Calculated properties

| Crystal | Space group | System | Functional | Remark | Result |
|---|---|---|---|---|---|
| Mo((CH3)3CN)2Cl2(ads) → Mo(CH3C(CH2)(CH3)N)((CH3)3CN)Cl2(ads) + H(ads) on the Mo(110) surface precovered with 11.4 Si atoms per nm² | - | 1.75 nm² cell | optB88-vdW//rev-vdW-DF2 | the same calculation in rev-vdW-DF2 missed its lab check on clean surfaces' barriers; the surface itself rearranges; the clean surface was searched harder than the layer | transition-state destabilisation relative to the clean surface, both energies referenced to the gas (positive = less stable) 4.06 eV |
| slab model of the orthorhombic Pca21 HfO2 (100) surface (free-standing, 6 cation layers) | - | polar axis c, 1×2 cell, bare, doped with 1 Ba for Hf and 1 O vacancy per 51 Å² cell, dopants in the second cation layer | PBEsol on r²SCAN+rVV10 geometries | not checked against measurements; includes a lasting rearrangement of the host | solution energy per Ba, taking up rock-salt BaO and giving off monoclinic HfO2 0.670 eV per Ba; vacuum-level step change ΔΔE_vac (doped minus undoped, dopant side minus opposite side) -0.13 eV |
| CH2CHNH2 adsorbed on the Al-terminated Ni2Al3(10-11) surface | - | - | rev-vdW-DF2 | - | change in zero-point vibrational energy (ZPVE) upon adsorption 0.05 eV; Bader charge on the adsorbate (net) -1.46 e; work function change upon adsorption at one adsorbate per 1.21 nm² -0.38 eV; highest harmonic vibrational frequency of the adsorbate 3366 cm⁻¹ |
| NiSi | Pnma | self-supporting film (orientation (010), thickness 3 nm), 18 atomic layers, with 3.5 H atoms/nm² adsorbed in an ordered layer on the top face, 300 K, current along [001] | PBEsol on rescaled r²SCAN geometries | not checked against measurements | G_ball/W 13.9 G₀/nm; ballistic electrical conductance divided by cross-section area 0.360 ×10¹⁵ S/m²; ballistic G/A as a fraction of the bulk value 0.704; electrical conductivity normalized to the bulk value for the same constant relaxation time 0.455; G_bal/G_bal,clean along the same crystal direction 0.848 |
| HfZrO4 | Pc | Al(Hf)-F(O), polar orthorhombic phase, Hf and Zr in alternate (001) planes, charge +1, spin 1/2, on the O site with 2 Hf and 1 Zr at a mean 2.11 Å, about C1 symmetry | DFT-HSE06 | a lower, rearranged state exists | spin population summed over all Al atoms -0.01 electrons; spin population summed over all F atoms 0.00 electrons; spin population summed over all Hf atoms -0.01 electrons; spin population summed over all O atoms 1.03 electrons; spin population summed over all Zr atoms -0.01 electrons |
| reaction Ni(CH2CHCH2)(Cp)* → Ni(Cp)* + CH2CHCH2* on Si-terminated NiSi2(111) precovered with 5.2 I per nm² | - | 1.15 nm² cell | harmonic transition-state theory on r²SCAN+rVV10//rev-vdW-DF2 | the same calculation in rev-vdW-DF2 missed its lab check on clean surfaces' barriers; any barrier to entering the layer is left out; may be too fast, as any rise to the separated fragments isn't counted | log10 γ (reaction probability per gas-phase collision with the surface, no blocking by the layer, 300 °C) 0.0 |
| polar o-HfO2 co-doped on the cation sublattice with La (3.12%) and V (3.12%) | - | stress-free, one quasi-random Hf30LaVO64 cell, single domain, axis 1 the long one and 3 along the polarization as counted from fluorite | DFT-r2SCAN | not checked against measurements | piezoelectric charge coefficient (d33) -2.1 pm/V; piezoelectric charge coefficient (d31) -8.6 pm/V; piezoelectric charge coefficient (d32) -1.3 pm/V; piezoelectric charge coefficient (d15) -8.2 pm/V; piezoelectric charge coefficient (d24) 7.0 pm/V; d33,f piezo coefficient of a clamped thin film (c-axis direction) -4.34 pm/V |
| NiAl | Pm-3m | Co_Al at the (112) APB, with a shift of 1/2[11-1] | PBEsol on r²SCAN geometries | not checked against measurements | E_seg at the site nearest the fault plane, negative for binding -0.597 eV |
| elementary step RhCl3* → RhCl2* + Cl* on RhAl(110) (Al/Rh termination, H precoverage 11.9 nm⁻²) | - | 1.01 nm² cell | optB88-vdW//rev-vdW-DF2 | the same calculation in rev-vdW-DF2 missed its lab check on clean surfaces' barriers; any barrier to entering the layer is left out | transition-state energy referenced to the vapor-phase reactant -4.12 eV |
| Mg3CdTe4 | P-43m | Ni(Mg), an ordered alloy | DD-RSH-CAM | - | nearest-neighbour Ni–Te distance, charge state 0 2.70 angstrom; off-center distance of the Ni dopant, charge state 0 0.10 angstrom; nearest-neighbour Ni–Te distance, charge state -1 2.66 angstrom; off-center distance of the Ni dopant, charge state -1 0.02 angstrom |
| monoclinic ZrO2 | P21/c | Sc on Zr's site, charge +1, spin 1, about C1 symmetry, nucleus: Zr with 7 O at 2.06 to 2.25 Å, 2.19 Å from the atom with the most spin | PBEsol on HSE06 geometries | a lower, rearranged state exists | quadrupole interaction constant eQV_zz/h for zirconium-91 -21.3 MHz; N↑ − N↓ in the atom's Voronoi cell -0.010 electrons |
| amorphous phase of In-Ga-Zn-O with 3:1:2 cation stoichiometry | - | O atom (neighbours Zn at 1.95 Å (which has 4 O), In at 2.13 Å (5 O), In at 2.16 Å (5 O), In at 2.17 Å (6 O); 2.59 Å from the defect) at an O vacancy (charge 0; the missing O was bonded to 4 In; nearest metals In at 2.0 Å, In at 2.1 Å, In at 2.2 Å, In at 2.6 Å and Ga at 3.5 Å) | HSE06 on r²SCAN geometries | such values missed their lab check; a learned potential made the glass; includes a lasting rearrangement of the glass | oxygen-17 quadrupolar coupling C_Q 2.22 MHz; EFG tensor asymmetry 0.72 |
| gallium-doped wurtzite Zn0.67Mg0.33O (8.33% of the cation sites) with 4.17% compensating cation vacancies | - | stress-free, one quasi-random Zn26Mg16Ga4O48 cell | r²SCAN+rVV10 | - | mean Born effective charge of Zn, ⊥ c 2.00 e; mean transverse (Born) effective charge Z*_T of Zn for displacement and polarization along c 2.05 e; mean Born effective charge of Mg, ⊥ c 1.90 e; mean transverse (Born) effective charge Z*_T of Mg for displacement and polarization along c 1.99 e; mean Born effective charge of Ga, ⊥ c 2.76 e; mean transverse (Born) effective charge Z*_T of Ga for displacement and polarization along c 2.80 e |
| amorphous In-Ga mixed oxide with a molar In-to-Ga ratio of 1:1 | - | O atom (bonded to 2 In and 1 Ga; 3.13 Å from the defect) at an O vacancy (charge 0; the missing O was bonded to 3 In and 1 Ga; nearest metals In at 1.6 Å, In at 2.0 Å, Ga at 2.4 Å, In at 2.4 Å and In at 3.7 Å) | DFT-r2SCAN | such values missed their lab check; a learned potential made the glass | oxygen-17 quadrupolar coupling C_Q 4.73 MHz; EFG tensor asymmetry 0.77 |
| (10-10) face of AlN with one F adsorbed on each topmost Al site and one H on each topmost N site | - | etch step *Al + *NH2 + HF(g) → *Al-F + NH3(g) (HF turning NH2 into NH3; once the site has reacted with 1 HF), 0.93 nm² cell | HSE06-D3(BJ)//r²SCAN+rVV10 | - | calculated electronic band gap of the thin slab prior to the step, with surface states included 5.97 eV; energy of the highest occupied state of the initial slab, referenced to vacuum -8.88 eV; pre-reaction lowest unoccupied energy level of the slab with respect to vacuum -2.91 eV; calculated E_LUMO − E_HOMO of the reacted thin slab (surface states counted, any gas product removed) 6.04 eV; highest occupied orbital energy ε_HOMO of the slab relative to E_vac (post-step, any volatile product removed) -9.68 eV; E_LUMO − E_vac of the slab (after the step, any gaseous product desorbed) -3.65 eV |
| free-standing fluorite-type CeO2 (Fm-3m) nanosheet with (111) faces and 6 cation layers | - | 1×2 cell, bare, doped with 1 Hf for Ce per 102 Å² cell, dopants in the second cation layer | LDA on r²SCAN+rVV10 geometries | not checked against measurements | solution energy (taking up monoclinic HfO2 and giving off fluorite CeO2) 0.769 eV per Hf; vacuum-level step change ΔΔE_vac (doped minus undoped, dopant side minus opposite side) 0.00 eV |
| ZrSiO4 | I4_1/amd | La(Zr)-H(i), charge +1, spin 1/2, about C1 symmetry, nucleus: Si with 4 O at 1.61 to 1.67 Å, 2.99 Å from the atom with the most spin | PBEsol on HSE06 geometries | this charge is never the stable one | N↑ − N↓ in the atom's Voronoi cell -0.003 electrons |
| 3C-SiC (F-43m) with B on 1.56% of the Si sites (7.6×10²⁰ cm⁻³) | - | periodic array of neutral dopants, at the undoped r2SCAN lattice, no spin-orbit coupling | LAK on r²SCAN geometries | the same calculation in HSE06 missed its lab check | calculated energy gap change due to doping, between the band edges of host character -0.036 eV |
| chlorinated (0001) surface of α-Al2O3 carrying 5.1 terminal (singly bonded) Cl and 5.1 bridging OH per nm² | - | C atom (in C9H24HfN3; bonded to 2 H, N and C; one of 3 alike) of the adsorbed product of the step O-H* + Hf(NEtMe)4 → O-Hf(NEtMe)3* + HNEtMe, coverage 0.73 per nm² | PBEsol ΔSCF on r²SCAN+rVV10 geometries | its lab check passed, but had no case like this; the product may have lower forms | binding energy E_b of the carbon 1s level with respect to the vacuum level of the surface without adsorbates (calibrated to one measured line) 292.21 eV |
| bare rutile TiO2(110) | - | ordered monolayer of the alcohol C10H5F17O (R-OH → RO* + H*, R = 1H,1H,2H,2H-perfluorodecyl, H* on a surface anion) | BEEF-vdW on rev-vdW-DF2 geometries | not checked against measurements; sensitive to the slab's thickness; a small difference, which magnifies errors; at one density or more, protons moved, so the layer isn't quite the equation's product | reaction energy ΔE_r per molecule inserted into the monolayer (from 2.61 to 3.49 molecules/nm², negative if downhill) -2.0 eV |
| amorphous phase of In-Ga-Zn-O with 3:2:1 cation stoichiometry | - | O atom (bonded to 3 In and 1 Ga; 3.00 Å from the defect) at an O vacancy holding one H (charge +1; as H on metal; the missing O was bonded to 1 In, 2 Ga and 1 Zn; nearest metals Ga at 1.9 Å, In at 2.4 Å, Zn at 2.5 Å, Ga at 2.6 Å and Ga at 3.5 Å) | DFT-r2SCAN | not checked against measurements; a learned potential made the glass; without the cell's charged background, about 0.2 eV higher per unit of positive charge; with the core hole its sign may differ | initial-state chemical shift of the O 1s binding energy from its mean in the defect-free film 0.28 eV; initial-state O 1s core-level shift (CLS) from the same atom's binding energy in the pristine structure 0.07 eV |
| monoclinic HfO2 | P21/c | Si on Hf's site next to Sn on Hf's site, charge -1, spin 1/2, about C1 symmetry, nucleus: Si with 4 O at 1.65 to 1.72 Å, part of the defect, 3.92 Å from the atom with the most spin | DD-PBE0 on HSE06 geometries | this charge is never the stable one; the isotropic part lacks core polarization | isotropic hyperfine constant a(²⁹Si) -22.0 MHz; anisotropic part b of the silicon-29 hyperfine interaction (where A∥ = a + 2b) -0.98 MHz |
| silicon vacancy with 2 added hydrogen atoms near the interface of HfO2 on silicon(001) | - | 3.1 Å into the Si from interface 1, the upper (001) face of Si against HfO2 | HISS | one site in one model; the same calculation in HSE06 missed its lab check | E(0/-1) − E_V, with E_V of Si 1.30 eV |
| interstitial H in amorphous In-Si-Zn oxide (In:Si:Zn = 3:1:2) | - | 145-atom sample no. 3, Fermi level at the conduction band minimum, against ½H2 | DFT-r2SCAN | a learned potential made the glass; not checked against measurements | formation energy of the energetically most favourable site, charge +1 -1.15 eV; minimum E_form over sites (q = -1, non-hydride structures omitted at q = -1) 0.36 eV |
| heterobilayer of HfSSe over ZrS2, stacked AbC BaC, with atomic planes S, Hf, Se from the bottom up in the upper layer | - | sites lettered from the bottom, anions in capitals, strained to a common lattice | HSE06 on r²SCAN+rVV10 geometries | not checked against measurements | E_VBM(Γ) − E_vac (top side) -6.365 eV; layer 1 character of the valence-band maximum (bottom layer = 1) 0.00 %; layer 2 character of the valence-band maximum (bottom layer = 1) 100 %; E_CBM(M) − E_vac (top side) -5.131 eV; layer 1 contribution to the CBM (layers counted from the bottom) 97 %; layer 2 contribution to the CBM (layers counted from the bottom) 3 % |
| isolated slab with 6 metal-atom layers built from bulk P21/c ZrO2 in the (001) orientation | - | 2×1 cell, bare, doped with 1 Al for Zr and 1 F for O per 54 Å² cell, dopants in the middle layers | r²SCAN+rVV10 | not checked against measurements | mean doping-induced bond-vector change in cation layer 1 from the surface, averaged over both faces 0.06 angstrom; mean doping-induced bond-vector change in cation layer 2 from the surface, averaged over both faces 0.09 angstrom; mean doping-induced bond-vector change in cation layer 3 from the surface, averaged over both faces 0.15 angstrom |
| gas-phase dissociative electron attachment e⁻ + Ta(CH2SiMe3)Cl4 → Ta(CH2SiMe3)Cl3 + Cl⁻ | - | - | r²SCAN-D4//ωB97X-D3(BJ) | not checked against measurements | thermochemical threshold E_th(0 K) 0.47 eV |
| non-crystalline Ta2O5 | - | reaction Ta-O + H2S → Ta-SH + H-O of one molecule with one Ta-O bond, at one 2.01 Å bond picked for a low transition state, with the attacked Ta bonded to 5 O, and the leaving O to 3 Ta at angles of 100° and 141° to the bond, at the transition state | r²SCAN+rVV10 | a learned potential made the glass; the attacked bond doesn't fully break; the product is barely a minimum | r(Ta_attacked–O_leaving) 2.25 angstrom; interatomic distance from the attacked Ta center to the S of the reacting molecule 2.57 angstrom; interatomic distance between the reacting molecule's S and the migrating H 1.65 angstrom; distance between the leaving O and the transferred H 1.13 angstrom |
| clean Ta(110) | - | Al atom (in C5H12AlO; bonded to O and 2 C, and to 2 Ta of the surface) of reacted AlMe2(OiPr) (split into C5H12AlO (on Ta) and H (on Ta)), coverage 0.81 per nm² | RPBE ΔSCF on r²SCAN+rVV10 geometries | its lab check passed, but had no case like this; its calibration, in a metal, may not carry over; other products may be lower | E_B(Al 2p3/2) (E_F = 0, calibrated to one experimental line) 72.90 eV |
| amorphous Ga-Zn mixed oxide with a molar Ga-to-Zn ratio of 1:2 | - | Zn atom (bonded to 3 O; to 4 O without the defect; 2.79 Å from the defect) at an O vacancy (charge +2; the missing O was bonded to 1 Ga and 3 Zn; nearest metals Zn at 2.3 Å, Zn at 2.8 Å, Zn at 3.3 Å, Zn at 3.3 Å and Zn at 3.6 Å) | DFT-r2SCAN | not checked against measurements; a learned potential made the glass; includes a lasting rearrangement of the glass; without the cell's charged background, about 0.2 eV higher per unit of positive charge; with the core hole its sign may differ | initial-state chemical shift of the Zn 1s binding energy from its mean in the defect-free film 0.51 eV; initial-state Zn 1s core-level shift (CLS) from the same atom's binding energy in the pristine structure 0.82 eV |
| interstitial H near the interface of HfO2 on In-terminated InAs(001) | - | 0.8 Å into the amorphous HfO2 from interface 1, the upper cation-terminated (001) face of InAs against HfO2, bonded to 1 O at charge +1, bonded to 1 Hf + 1 In at charge -1 | DFT-HSE06 | one site in one model; one charge is only metastable; this method missed its lab check; includes rebonding | mass-weighted atomic displacement on charge capture or emission, ΔQ (+1/-1) 15.7 amu^½ Å |
| β-ZrF4(100) decorated with a single ZrF4 unit | - | reaction Zr* + 4 F* + 2 NH3(g) → ZrF2(NH2)2(g) + 2 HF(g) at the added Zr atom (originally bonded to 6 F), 1.54 nm² cell | rev-vdW-DF2//r²SCAN+rVV10 | r2SCAN+rVV10 missed its lab check on which materials etch | overall reaction energy, normalised to the number of atoms removed 3.80 eV |